[DFT-HSE06] orthorhombic Ga3AlNP3 [No. 25]: ΔE_f = -0.41 eV atom⁻¹